formula, functional, result
"Si hopping along Si⁰-Si³⁺-O at a Si(110)/SiO2 interface, model A (entry 7: Si-Si 2.34 Å, Si-O-Si 131°)", "HSE06 (CP2K, on a learned potential's structure)", energy change in the hop 0.130 eV
"amorphous Ti0.33(Si,Ge)0.67 contact on Si0.5Ge0.5 (sample 4) with the Ge atom at site 4 of layer 3 (coordinated to 1 Ti, 1 Ge and 3 Si) replaced by Ga", HSE06 + SOC, segregation energy from the bulk -0.78 eV; shift of the electron barrier 0.469 eV
"Pb migration along Si⁰–Ge–O (Ge replacing Si³⁺) at the Si(001)/SiO2 interface under +2.5% strain (model A, entry 1, Si–Si bond length 2.39 Å, Si–O–Si bond angle 118°)", PET-MAD (a learned potential), formation energy relative to the atom in crystalline Si 2.42 eV; energy change in the hop -1.10 eV
Cu Σ11(113) boundary containing one tight-site vacancy per 2-fold cell, "r²SCAN (our DFT code, on a learned potential's structure, transmission mesh ang: 130)", specific resistance 0.215 fΩ m²
intergranular boundary parallel to (10-14) in Ru, DFT (r2SCAN), boundary energy 1.827 J/m²; excess volume 0.202 Å; specific resistance 0.594 fΩ m²
(510) Σ13 coincidence-site-lattice boundary of copper with an interstitial oxygen atom in hole 1, "r²SCAN (CP2K, on a learned potential's structure, mesh ang: 28, transmission mesh ang: 130)", specific resistance 0.508 fΩ m²
"in-film P-on-Si substitution with 7 Ti and 2 Si neighbours at the a-Ti0.50Si0.50-on-Si contact (site 24, wide sample 6)", a tunnelling model on HSE06 + SOC, log10 of the contact resistivity in Ω cm² -8.99
vacancy-containing Mo Σ9(221) GB (host atom missing from the site with large free volume), PET-MAD (a learned potential), segregation energy per defect -0.0949 eV; boundary energy 3.38 J/m²; excess volume 0.737 Å
"P for Si in plane 2 (site 4, with 4 Si as neighbours) at a contact of amorphous Pt0.50Si0.50 on Si, sample 2", "r²SCAN (VASP, unrelaxed)", segregation energy from the bulk -0.82 eV; shift of the electron barrier -0.465 eV
Cu Σ9(221) GB + C_i (site 1) + O_Cu (loose site) + S_Cu (tight site), DFT (r2SCAN), segregation energy per defect -0.7 eV; boundary energy -0.89 J/m²; excess volume 1.95 Å
"B for Si in plane 1 (site 2, with 3 Ti and 3 Si as neighbours) at a contact of amorphous Ti0.50Si0.50 on Si, wide sample 4", DFT (r2SCAN), "volume added by the dopant -7.90 Å³; energy left once the dopant is taken out -0.022 eV; volume change left once the dopant is taken out, in size 2.0 Å³"
"Ge hopping along Si⁰-Si²⁺-O at a Si(001)/SiO2 interface, model A (entry 38: Si-Si 2.34 Å, Si-O-Si 143°)", "HSE06 (CP2K, on relaxed structures, arrangements: 3)", formation energy relative to the atom in crystalline Si 4.89 eV
oxygen on Al_ML/Ag/Au(111), "RPA (VASP, free layers: 2, k points: 16, layers: 4)", O adsorption energy at 1/4 ML -4.37 eV
chemisorbed oxygen on Zr(0001) dosed at 250 K with 870 L of O2, kinetic Monte Carlo on r²SCAN (VASP), oxygen coverage 1 ML
"Al for Ge in plane 3 (site 3, with 2 Ge and 2 Si as neighbours) at a contact of amorphous Ti0.50(Si,Ge)0.50 on Si0.5Ge0.5, sample 10", HSE06 + SOC, segregation energy from the bulk -0.57 eV; shift of the electron barrier 0.350 eV
"C diffusion hop along (NH)_O–Si⁴⁺–(NH)_O in Si(001)/SiO2 interface model A at a strain of -3.0% (around site 4, ∠Si–O–Si = 126° and 162°)", "HSE06 (VASP, on a learned potential's structure)", migration barrier 2.94 eV
O/Ag(111) at -2% strain, the mean of r²SCAN and BEEF-vdW, O adsorption energy at 1/4 ML -0.24 eV; O adsorption energy from 1/4 to 1/2 ML 0.71 eV; O adsorption energy from 1/2 to 1 ML 1.69 eV; change in work function at 1/4 ML 1.36 eV; upright O vibration at 1/4 ML 386 cm⁻¹; energy of swapping the top two layers under oxygen 0.00 eV/atom
"a-Hf0.50Si0.50/Si interface model 4 with P_Si in plane 2 (site 1, 4 Si in the first shell)", DFT (r2SCAN), "volume added by the dopant 0.459 Å³; energy left once the dopant is taken out 0.00034 eV; volume change left once the dopant is taken out, in size 0.11 Å³"
O/Co(0001) at -2.5% strain, the mean of r²SCAN and BEEF-vdW, O adsorption energy at 1/4 ML -2.46 eV; O adsorption energy from 1/4 to 1/2 ML -1.47 eV; O adsorption energy from 1/2 to 1 ML -0.52 eV; energy of swapping the top two layers under oxygen 0.00 eV/atom
"antimony diffusion jump along Si⁰–Si¹⁺–O in SiO2/Si(001) interface model B (entry 66, d(Si–Si) = 2.44 Å, ∠Si–O–Si = 167°)", hybrid DFT (HSE06), formation energy relative to the atom in crystalline Si 1.42 eV; energy change in the hop 0.750 eV; migration barrier 1.84 eV
"gallium diffusion via Si⁰–Si²⁺–O in Si(001)/SiO2 interface model A (entry 30, d(Si–Si) = 2.39 Å, ∠Si–O–Si = 141°)", hybrid DFT (HSE06), formation energy relative to the atom in crystalline Si 2.83 eV; energy change in the hop -0.940 eV; migration barrier 0.47 eV
O_ads on Mo(110) covered with one monolayer of Re, "r²SCAN (our DFT code, four layers)", O adsorption energy at 1/4 ML -3.57 eV
a Σ5(310) grain boundary in Cu with C in hole 3, "LDA (SIESTA, on a learned potential's structure, basis: double-ζ polarised, mesh ang: 28, reach ang: 12, transmission mesh ang: 130)", specific resistance 0.616 fΩ m²
Mo Σ19(116) GB with interstitial P (site 1) and O (site 2) plus substitutional O (compressed site), DFT (r2SCAN), excess volume 1.15 Å; specific resistance 1.415 fΩ m²